At the r2SCAN+U fit to orders, mean field level, Cs2CrO3 (C2/c) (transition: Curie) shows a mean-field TC from exchange constants fitted to the energies of magnetic configurations of 123 K.